Computed values

Task: estimate the DD-PBE0 on HSE06 geometries result for an interstitial hafnium atom in Si (charge +2, spin 1, about C3v symmetry, nucleus: Hf with 10 Si at 2.52 to 2.85 Å, part of the defect and with the most spin) (remark: hardly checked against measurements for such a metal; the ground state is unsure; the orbital term is left out, and may be large; the isotropic part lacks core polarization).
Answer: A_iso(¹⁷⁷Hf) 1.04 MHz and b(¹⁷⁷Hf) in A∥ = a + 2b -1.98 MHz

Task: estimate the r2SCAN on HSE06 geometries result for Mo on Hf's site in monoclinic HfO2 (P21/c) (charge 0, spin 1, about C1 symmetry, nucleus: Hf with 7 O at 2.05 to 2.25 Å, 3.42 Å from the atom with the most spin) (remark: hardly checked against measurements for such a metal; the isotropic part lacks core polarization).
Answer: A_iso(¹⁷⁷Hf) 7.16 MHz and b(¹⁷⁷Hf) in A∥ = a + 2b 0.28 MHz

Q: What does HSE06 give for carbon substituting for oxygen in HfZrO4 (Pc) (polar orthorhombic phase, Hf and Zr in alternate (001) planes, charge +3, spin 1/2, on the O site with 2 Hf and 2 Zr at a mean 2.19 Å, about C1 symmetry, nucleus: Hf with 6 O at 2.03 to 2.29 Å and 1 C at 2.26 Å, 2.26 Å from the atom with the most spin) (remark: the isotropic part lacks core polarization)?
A: The A_iso(¹⁷⁷Hf) is 41.5 MHz and the b(¹⁷⁷Hf) in A∥ = a + 2b is 10.7 MHz.

Task: estimate the PBEsol on HSE06 geometries result for a vacancy on the hafnium sublattice in HfSiO4 (I41/amd) (charge +1, spin 1/2, about C1 symmetry, nucleus: Hf with 8 O at 2.11 to 2.29 Å, 4.22 Å from the atom with the most spin) (remark: the state is in doubt; the isotropic part lacks core polarization).
Answer: A_iso(¹⁷⁷Hf) -1.66 MHz and b(¹⁷⁷Hf) in A∥ = a + 2b 0.20 MHz